Simulation summary

[r2SCAN-D4/SMD//B3LYP-D4] aqueous reaction with reactants SiF3(CH2F) and H2O and products CH3F and SiF3(OH), purely implicit solvation in pure water, undissociated molecules at 1 M (remark: checked against only a few measurements): ΔG_rxn at 25 °C = -125.6 kJ/mol
[HSE06 ΔSCF] HfO2/SiO2 on Si0.75Ge0.25(001) strained to Si, Si atom (bonded to 1 H at 1.49 Å, 2 O at 1.63 Å and 1 Ge at 2.46 Å; bonded to the added H; 0.5 Å into the amorphous SiO2 from the Si0.75Ge0.25/SiO2 interface at the channel's upper face) at interstitial H (charge 0; spin moment 1 μB; 1.4 Å into the amorphous SiO2 from the Si0.75Ge0.25/SiO2 interface at the channel's upper face) in a stack (remark: atoms' shifts narrowly missed their lab check; one small model of the interface; the alloy is an ordered stand-in; the mean of any spin-split line; the frozen core made Si's shifts 12% too large in test molecules; includes this model's interface dipole): Si 2p XPS chemical shift relative to the average binding energy inside defect-free Si0.75Ge0.25 = 2.11 eV
[r²SCAN] Rh at the coincidence interface of Cu(111) with bcc Ta(110), one solute atom per 0.78 nm², matched at 14:10 surface cells, rotated by 10.2°, Ta strained by 3.1% and -2.7% (remark: this method missed its lab check; an idealized interface, with no sites tried inside the Ta; the conductor would break within itself first): Rice-Wang ΔW_sep per solute, solute retained on the cleaved Cu surface (< 0 embrittling) = 0.96 eV, ΔW_sep (solute on the Cu fracture surface) = 0.20 J/m²
[r2SCAN on HSE06 geometries] MgO, complex formed by Mg-site B and Mg-site Ti, charge 0, spin 3/2, about C1 symmetry, nucleus: O with 4 Mg at 1.97 to 2.08 Å and 1 Ti at 2.08 Å, 2.08 Å from the atom with the most spin (remark: a state with opposed spins is lower; the ground state is unsure): eQV_zz/h at the ¹⁷O nucleus = 2.15 MHz, spin-up minus spin-down electron count in the atom's Voronoi cell = 0.069 electrons
[HSE] F on O's site in amorphous In-Zn oxide (In:Zn = 1:3), at an O site originally bonded to Zn at 1.95 Å, Zn at 1.98 Å, Zn at 2.01 Å, In at 2.22 Å (remark: a learned potential made the glass; not checked against measurements; one site in one model): Fermi level, counted upwards from the conduction band minimum, at which the ion takes two electrons and parts into a neutral O vacancy and a distant ion (charge +1) = 0.66 eV
[LAK ΔSCF on r2SCAN geometries] amorphous In-Ga oxide (In:Ga = 1:2), Ga atom (with a share of the trapped electrons; neighbours O at 1.82, 1.96 and 2.01 Å; nearest metal In at 2.64 Å; 1.63 Å from the defect) at an O vacancy (charge 0; the missing O was bonded to 2 In and 1 Ga; nearest metals Ga at 1.6 Å, In at 1.7 Å, In at 2.7 Å, In at 2.9 Å and Ga at 3.4 Å) (remark: not checked against measurements; a learned potential made the glass): XPS chemical shift ΔEb of the Ga 2p level relative to its mean in the defect-free film = -0.47 eV
[r2SCAN+rVV10//rev-vdW-DF2] AlH2(pentane-2,4-dionate) adsorbed on Al-terminated Ni2Al3(10-11), acac: acetylacetonate (remark: the same calculation in rev-vdW-DF2 missed its lab check on binding energies; a bond is so stretched that an adsorbate may be little more than its pieces): Gibbs adsorption energy within the harmonic approximation at 200 °C and 10 Pa = -1.75 eV, Gibbs adsorption energy within the harmonic approximation at 300 °C and 10 Pa = -1.43 eV, Gibbs adsorption energy within the harmonic approximation at 400 °C and 10 Pa = -1.11 eV
[PBEsol on r2SCAN+rVV10 geometries] (001)-oriented polar orthorhombic ZrO2 (space group Pca2_1) between short-circuited (110)-oriented molybdenum electrodes, 8 cation planes thick, bcc Mo strained to fit the film, abrupt single-domain model, polarization counted from cubic fluorite, with 1/2 O removed for each outermost cation at its top interface, at the top electrode (remark: the same calculation in r2SCAN+rVV10 missed its lab check; includes any change in the interface's bonding): ΔφBn on switching P from pointing toward the electrode to pointing away from it = 0.26 eV
[B2GP-PLYP-D3(BJ)//ωB97X-D3(BJ)] gas-phase ion-pair formation e⁻ + La(NEtMe)2(OH) → La(NEtMe)(OH)⁺ + NEtMe⁻ + e⁻ (remark: not checked against measurements): thermodynamic threshold energy at 0 K = 7.51 eV
[HSE06 (partly with r2SCAN force constants) + T-matrix and Boltzmann transport] zinc-blende InP (space group F-43m), interstitial Cu, charge +1, no free-carrier scattering (remark: the same calculation in r2SCAN missed its lab check on dopants that give free carriers; the defect's scattering is probably a little low; rough, as it relaxed to another structure than r2SCAN's; that move may be an artifact of one k-point): κL at 300 K with 1 × 10¹⁷ defects/cm³ = 70.9 W/(m·K), phononic thermal conductivity at 300 K with 1 × 10¹⁸ defects per cubic centimeter = 65.6 W/(m·K), lattice thermal conductivity at 300 K for a defect concentration of 1 × 10¹⁹ cm⁻³ = 48.3 W/(m·K), lattice thermal conductivity at 300 K for a defect concentration of 1 × 10²⁰ cm⁻³ = 28.1 W/(m·K), κ_lat(300 K) at a defect concentration of 1×10²¹ cm⁻³ = 14.0 W/(m·K)
[RPBE//r2SCAN+rVV10] bare InAs(110) surface, etch step (*As)2(*AsF)InF → the surface without it + InF(g) (InF leaving; once the site has reacted with 1 F2), surface area of 1.57 nm² per cell (remark: not checked against measurements; a higher saddle may lie on the way; a spin crossing wasn't calculated; it's only for a move to another site; the saddle may be that of another motion): effective barrier including desorption, defined as the largest rise from any state to a later state = 1.47 eV
[HSE06 on r2SCAN geometries] amorphous Ga-Zn oxide (Ga:Zn = 1:5), O atom (bonded to 4 Zn; 3.05 Å from the defect) at an O vacancy with one H 2.5 Å away (charge -1; as H on metal; the missing O was bonded to 1 Ga and 3 Zn; the metals nearest to the vacant site are Ga at 1.6 Å, Zn at 1.6 Å, Zn at 1.7 Å, Zn at 2.5 Å and Ga at 3.2 Å) (remark: such values missed their lab check; a learned potential made the glass; metals trap two of the electrons, and in HSE06 such forms are almost never as stable as charge +1): C_Q (e²qQ/h) of ¹⁷O = -1.49 MHz
[PBEsol on HSE06 geometries] 3C-SiC, complex formed by C-site B and C-site B, 3C polytype, charge +1, spin 1/2, about Cs symmetry, nucleus: C with 4 Si at 1.84 to 1.91 Å, 3.14 Å from the atom with the most spin (remark: probably depends on the cell's size): A_iso(¹³C) = 2.79 MHz, dipolar part of the ¹³C hyperfine interaction, (A∥ − A_iso)/2 = 3.85 MHz, spin-up minus spin-down electron count in the atom's Voronoi cell = 0.034 electrons
[r2SCAN on r2SCAN+rVV10 geometries] clean β-Ga2O3(010) surface, Cl atom (in Cl2Si; bonded to Si; one of 2 alike) of reacted SiCl4 (split into Cl2Si (on O) and 2 × Cl (on Ga)), 0.73 nm⁻² coverage (remark: the surface is metastable, as it has a lower form; other products may be lower): Bader atomic charge q(Cl) in the electronic ground state = -0.74 e, net Bader charge of the core-ionized chlorine atom, core-hole charge included = 0.03 e, core-hole-induced increase in the adsorbate's Bader electron count (overestimates CT) = 0.22, full span of initial-state Cl 2p3/2 XPS shifts within the set of like atoms (highest − lowest) = 0.10 eV
[r²SCAN] zinc-blende ZnS (space group F-43m), complex formed by Zn-site Al and Zn-site Na, charge 0, Cs symmetry, local vibrational mode: the 2nd highest of 5 found about its light atoms, mainly a stretch of S-Al (remark: the defect has a further local mode, which wasn't calculated): isotopic shift of the harmonic frequency on replacing ³²S with ³⁴S at one site 2.27 Å from the Al atom of the defect = -3.8 cm^-1
[r²SCAN] a-InGaO (In:Ga = 1:5), Ga atom (bonded to 4 O at 1.82 to 1.93 Å), pristine structure from quench run 7 (remark: such values missed their lab check; a learned potential made the glass; the sign means little, as η is near 1): ⁷¹Ga quadrupole coupling C_Q (eQV_zz/h) = 21.9 MHz, quadrupole asymmetry parameter η = 0.90